Calculated properties

## monoclinic C₁₀H₁₂IN₅O₃ (space group P2₁, no. 4)
HSE06 results
computed band-gap energy: 4.3 eV

## Tm3Pd4Ge4 (space group Immm)
r2SCAN results
volume-normalised absorption cross-section of a small spherical particle in water over 400–700 nm: 13 μm²/μm³
volume-normalised absorption cross-section of a small spherical particle in water over 700–1350 nm: 6.0 μm²/μm³

## triclinic Cu₂Mn(PO₄)₂ (space group P1, no. 1)
r2SCAN+U results
computed direct band gap: 1.07 eV

## trigonal Zr₄Al₂CN (space group P3̄m1, no. 164)
r2SCAN results
mean Bader atomic volume of zirconium: 14.6 Å3
mean Bader atomic volume of aluminum: 25.0 Å3
mean Bader atomic volume of carbon: 14.2 Å3
mean Bader atomic volume of nitrogen: 12.5 Å3

## tetragonal Nb₃Si₂ (space group P4/mbm, no. 127)
r2SCAN results
Nb 4d contribution to N(E_F) in states per eV per Nb atom: 0.96
Si 3p contribution to N(E_F) in states per eV per Si atom: 0.12

## hexagonal Yb₄OCl₆ (space group P6₃mc, no. 186)
r2SCAN results
m_e* (DOS): 0.35 mₑ
300 K effective density of conduction-band states N_C: 5.3e+18 per cm³
energy distance from the lowest conduction band to the next: 0.69 eV
density of states effective mass of holes: 44 mₑ
300 K effective density of valence-band states N_V: 7.3e+21 per cm³
VB1–VB2 splitting: 0.00 eV

## hexagonal Zr₃AuC₂ (space group P6₃/mmc, no. 194)
r2SCAN results
slope of ln(magnetic moment) vs. ln(volume): 4.81
B: 168 GPa

## rhombohedral K₃Ce₃PaS₈ (space group R3̄m, no. 166)
r2SCAN+rVV10 results
3p-projected electron count per K site in the occupied bands: 6.0
barycentre of the filled part of the K 3p band referenced to the valence band edge E_v: -14.72 eV
5d-projected electron count per Ce site in the occupied bands: 1.7
4f-projected electron count per Ce site in the occupied bands: 1.2
barycentre of the filled part of the Ce 4f band referenced to the valence band edge E_v: -0.60 eV
6d-projected electron count per Pa site in the occupied bands: 2.4